CO2 (carbon dioxide) [C2, #5], biaxial ε∥ = -1.5%, (001) plane | PBEsol | longest distance from C to its first shell of neighbours: 1.413 Å | strain normal to the (001) plane: 1.027 %
Ag5PBr2 [R-3m] | MACE-MPA-0 (machine-learned potential) | elastic constant C44: 8.80 GPa
PtCdSi [F-43m, #216] | AM05 | calculated band gap: 0.00 eV
Ga2AlP3 [I-4m2, #119], +1% [100] uniaxial strain | GFN1-xTB (tight binding) | energy relative to the unstrained cell: 0.677 meV/atom | uniaxial stress, positive in tension: 0.984 GPa